{"compound": "orthorhombic cesium lead bromide", "method": "HSE", "lattice constant a [Å]": 9.993, "lattice constant b [Å]": 4.633, "lattice constant c [Å]": 17.07, "density [g/cm³]": 4.871, "mean distance to the nearest neighbour [Å]": 3.125, "mean distance from Br to its nearest neighbour [Å]": 3.008, "observed": "a = 5.874 Å (perovskite, on the paper's own axes), density = 4.86 g/cm³ (orthorhombic)"}
{"compound": "Hf₃ZrSe₈", "space_group": "No. 166", "method": "rev-vdW-DF2", "formation energy [eV/atom]": -1.34}
{"compound": "SrRuFeGe₂", "space_group": "No. 119", "method": "HSE", "theoretical band gap [eV]": 0.00}
{"compound": "In₂O₃ (indium oxide)", "space_group": "No. 12", "system": "(001)-oriented surface, 19.8 Å thin film", "method": "r²SCAN", "ionization energy [eV]": 6.71, "observed": "In2O3 (Ia-3): ionisation energy = 8.15 eV"}
{"compound": "orthorhombic zinc silicon nitride", "system": "Zn-site Mn, 1 in every 8 substituted", "method": "HSE", "lattice constant a [Å]": 5.245, "lattice constant b [Å]": 6.293, "lattice constant c [Å]": 5.027, "mean distance from the doped site to its 4 nearest neighbours [Å]": 2.101, "change in volume per atom [%]": 0.723}
{"compound": "MnFePtNi₃", "space_group": "No. 99", "system": "(110)-oriented surface, 3.7 Å thin film", "method": "HSEsol", "net magnetic moment [μB/atom]": 1.79}
{"compound": "Na2LiCoH6", "space_group": "P-3m1", "system": "(11-20) surface, 10.0 Å film", "method": "LDA", "electron affinity [eV]": 2.99}
{"compound": "Nb₁₄WRh", "space_group": "No. 65", "system": "neutral He in an interstitial position, 32-atom host supercell, chemical potentials taken from the elemental phases", "method": "r²SCAN+SOC", "remark": "doubtful: it includes the strain energy of another functional's geometry", "formation energy [eV]": 3.25}
{"compound": "Sc₂PdCu₂", "space_group": "No. 139", "system": "(101)-oriented surface, 9.6 Å thin film", "method": "LDA", "work function [eV]": 3.54}
{"compound": "α-quartz GeO2", "space_group": "P3121", "system": "Ni substituting for Ge, 11.1% Ni", "method": "r²SCAN0", "theoretical widest gap near the Fermi level [eV]": 2.108, "theoretical gap between filled and empty levels [eV]": 2.108, "net spin moment of the cell [μB]": 4, "largest spin moment on one atom [μB]": 2.175, "observed": "undoped GeO2 (hexagonal, quartz type, P3121): band gap = 6.6 eV"}
{"compound": "Ga₄Al₄Te₃SeS₄", "space_group": "No. 156", "method": "r²SCAN+D3(BJ)", "mean electron effective mass [m_e]": 0.50}
{"compound": "TaP (tantalum phosphide)", "space_group": "No. 109", "system": "P-site B, 1 in every 18 substituted", "method": "r²SCAN+SOC", "remark": "doubtful: it includes the strain energy of another functional's geometry", "substitution energy [eV]": 2.29}
{"compound": "Cd₃SSe₂", "space_group": "No. 9", "method": "GGA-PBEsol", "volume [Å³/atom]": 26.9}
{"compound": "MgY2GeO6", "space_group": "R-3", "method": "r²SCAN+rVV10", "volume [Å³/atom]": 10.8}
{"compound": "BaNi₄O₈", "space_group": "No. 166", "system": "Ni-site Bi (site 1 of 2), 25% Bi doping", "method": "HSEsol", "net spin moment of the cell [μB]": 3, "largest spin moment on one atom [μB]": 0.896}
{"compound": "AgCuGa₄", "space_group": "No. 123", "system": "Ag-site Zn, 1 in every 4 substituted", "method": "HSE", "remark": "doubtful: it includes the strain energy of another functional's geometry", "substitution energy [eV]": 0.03}
{"compound": "Cs₄Cu₃AgO₄", "space_group": "No. 42", "method": "LDA", "mean electron effective mass [m_e]": 0.40}
{"compound": "Li₂CaI₄", "space_group": "No. 12", "system": "(110)-oriented surface, 17.3 Å thin film", "method": "LDA", "remark": "doubtful: it includes the strain energy of another functional's geometry", "surface energy [J/m2]": 0.24}
{"compound": "PtS2", "space_group": "Pbca", "system": "sheet, 1 layer", "method": "vdW-DF-cx", "ionization energy [eV]": 5.76}
{"compound": "RaCa2As2", "space_group": "P-3m1", "system": "(11-20) surface, 12.2 Å film", "method": "HSE", "theoretical smallest direct gap [eV]": 1.527}
{"compound": "Fe₆Co₂N", "space_group": "No. 139", "method": "MACE-MPA-0 (machine-learned potential)", "shear modulus (Hill average) [GPa]": 96.85, "Young's modulus (Hill average) [GPa]": 255.4, "elastic constant C11 [GPa]": 297.6, "elastic constant C12 [GPa]": 179.0, "elastic constant C13 [GPa]": 208.7, "elastic constant C33 [GPa]": 344.8}
{"compound": "LaAgSb2", "space_group": "P4/nmm", "system": "neutral Sb vacancy (4-fold site), 32-atom cell, from the pure elements", "method": "rev-vdW-DF2", "remark": "doubtful: it includes the strain energy of another functional's geometry", "formation energy [eV]": 1.92}
{"compound": "ZrPtSe₄", "space_group": "No. 12", "system": "Se-site P (next to 3 Pt), 1 in every 24 substituted", "method": "r²SCAN", "remark": "doubtful: it includes the strain energy of another functional's geometry", "substitution energy [eV]": 0.72}
{"compound": "B2 CoAl", "space_group": "Pm-3m", "system": "Ge substituting for Co, 1 in 16", "method": "PBEsol+SOC", "density of states within about 0.4 eV of the Fermi level [states/eV per atom]": 0.554, "net spin moment of the cell [μB]": 1.522, "largest spin moment on one atom [μB]": 0.164, "largest orbital moment on one atom, in size [μB]": 0.008}
{"compound": "Ti₅Co₃Al₂", "space_group": "No. 123", "method": "GGA-PBEsol", "remark": "doubtful: it relaxed to a cell whose proportions differ from the given one's by over 8%", "lowest optical phonon at the zone centre (negative if imaginary) [cm⁻¹]": 61.32}
{"compound": "AuSn", "space_group": "Pnma", "system": "(100) surface, 8.7 Å film", "method": "r²SCAN", "surface energy [J/m2]": 0.66}
{"compound": "Ca₃Mg₂Zn₂", "system": "(100) film, thickness ≈ 11 Å, indices referred to the ordered cell, Cd substituted for the outermost Mg", "method": "HISS", "theoretical band gap [eV]": 0.00}
{"compound": "marcasite-type nickel diselenide", "system": "(001)-oriented surface, 7.3 Å thin film", "method": "GGA-PBEsol", "density of states within about 0.2 eV of the Fermi level [states/eV per atom]": 0.462}
{"compound": "In4GaP4Sb", "space_group": "Imm2", "system": "(100) surface, 8.4 Å film", "method": "r²SCAN", "electron affinity [eV]": 3.90}
{"compound": "Pd₂NiTe₄", "space_group": "No. 12", "method": "MS0", "remark": "doubtful: it includes the strain energy of another functional's geometry", "formation energy [eV/atom]": -0.37}
{"compound": "BaPtNiAl₅", "space_group": "No. 44", "system": "(100)-oriented surface, 4.1 Å thin film", "method": "mBEEF", "work function [eV]": 3.20}
{"compound": "Zr₂NbCN₂", "space_group": "No. 139", "system": "(110)-oriented surface, 9.0 Å thin film", "method": "r²SCAN", "work function [eV]": 2.48}